Computed values

1. TiW (space group Pm-3m): WC E_f 0.07 eV atom⁻¹
2. tetragonal BiScBa2N6 (space group P4/mmm, tetragonal), (2,2) superlattice: PBEsol E_f 0.36 eV atom⁻¹
3. cubic InNiCoCd (space group F-43m, cubic): PBEsol (remark: not the ground state) E_f 0.08 eV atom⁻¹
4. TaPt2 (space group Cmcm): r2SCAN E_f -0.81 eV atom⁻¹
5. tetragonal GaNi4FeMnSi (space group P4/mmm, tetragonal), (1,1) superlattice: mBEEF (remark: doubtful: it includes the strain energy of another functional's geometry) E_f -0.38 eV atom⁻¹
6. rhombohedral CuSiAsS (space group R3m, rhombohedral): PBEsol E_f -0.30 eV atom⁻¹
7. NaAgCu2Zr2S6 (space group C2/m), 2 + 2 superlattice: PET-OMAD-S (machine-learned potential) E_f -1.06 eV atom⁻¹
8. NiAu2Zn (space group P4/mmm): AM05 (remark: doubtful: it includes the strain energy of another functional's geometry) E_f -0.12 eV atom⁻¹
9. triclinic PdNiCo2Si4 (space group P1, triclinic), (1,1) superlattice: r2SCAN E_f -0.37 eV atom⁻¹
10. orthorhombic AgPtIr2W2Mo2 (space group Pmm2, orthorhombic), (1,1) superlattice: vdW-DF-C09 (remark: doubtful: it includes the strain energy of another functional's geometry) E_f -0.09 eV atom⁻¹
11. cubic PbSnTi6 (space group F4_132, cubic), (2,2) superlattice: r2SCAN E_f -0.24 eV atom⁻¹
12. orthorhombic Fe2SiSe (space group Cmcm, orthorhombic): SevenNet-l3i5 (machine-learned potential) (remark: doubtful: it relaxed to a cell whose proportions differ from the given one's by over 8%) E_f -0.34 eV atom⁻¹
13. hexagonal PbZr3 (space group P6_3/mmc, hexagonal): PBEsol E_f -0.22 eV atom⁻¹
14. monoclinic Hf4Y2C3N3 (space group P2/m, monoclinic), (1,1) superlattice: PBEsol E_f -1.43 eV atom⁻¹
15. tetragonal AlWNbTa (space group P4mm, tetragonal), (3,3) superlattice: PBEsol E_f -0.11 eV atom⁻¹
16. tetragonal CoIrMo2 (space group P4/mmm, tetragonal): LDA (remark: doubtful: it includes the strain energy of another functional's geometry) E_f -0.15 eV atom⁻¹
17. orthorhombic NbZrCN (space group Pmma, orthorhombic): PBEsol E_f -1.17 eV atom⁻¹
18. tetragonal SnAlAg2Co4 (space group P4/mmm, tetragonal), (1,1) superlattice: PBEsol E_f 0.12 eV atom⁻¹
19. monoclinic BaSb2 (space group P2_1/m, monoclinic): PBEsol E_f -0.76 eV atom⁻¹
20. hexagonal Au2SrBaAs2 (space group P-6m2, hexagonal), (2,2) superlattice: optPBE-vdW E_f -0.98 eV atom⁻¹
21. orthorhombic PtYSi2 (space group Cmcm, orthorhombic): r²SCAN+rVV10 (remark: doubtful: it includes the strain energy of another functional's geometry) E_f -1.07 eV atom⁻¹
22. trigonal Lu2H2ClI3 (space group P3m1, trigonal): r²SCAN+D3(BJ) E_f -1.59 eV atom⁻¹
23. rhombohedral NaSbSe2 (space group R-3m, rhombohedral): PBEsol E_f -0.63 eV atom⁻¹
24. tetragonal GaWNb (space group I4mm, tetragonal): PBEsol+SOC (remark: doubtful: it includes the strain energy of another functional's geometry) E_f -0.07 eV atom⁻¹
25. rhombohedral PdPtZr3Hf3 (space group R-3, rhombohedral), (2,2) superlattice: r²SCAN-L (remark: doubtful: it includes the strain energy of another functional's geometry) E_f -0.38 eV atom⁻¹
26. BaEuZn4Si3Ge (space group Cm), 2 + 2 superlattice: PBEsol E_f -0.39 eV atom⁻¹
27. orthorhombic AgCdZn4NiFe (space group Pmm2, orthorhombic), (2,2) superlattice: PET-OMat-S (machine-learned potential) E_f 0.04 eV atom⁻¹
28. tetragonal Co6TiTa (space group I4mm, tetragonal), (1,1) superlattice: PBEsol E_f -0.23 eV atom⁻¹
29. Nb3Ta2Mo2 (space group R-3m): LDA (remark: doubtful: it includes the strain energy of another functional's geometry) E_f -0.08 eV atom⁻¹
30. orthorhombic PtCo3Fe3Mn (space group Pmm2, orthorhombic), (1,1) superlattice: MACE-MPA-0 (machine-learned potential) E_f 0.01 eV atom⁻¹
31. orthorhombic CuBaSi2 (space group Cmcm, orthorhombic): r2SCAN E_f -0.28 eV atom⁻¹
32. α-InCuSe2: AM05 E_f -0.37 eV atom⁻¹ [expt.: formation enthalpy = -200 kJ/mol]